Computed values

Within optB88-vdW, a Pd dopant on a Ru site (PdRu) in rutile RuO2 (sublattice concentration 1/8) (remark: doubtful: it includes the strain energy of another functional's geometry) is found to have a substitution energy E_sub of 1.7 eV.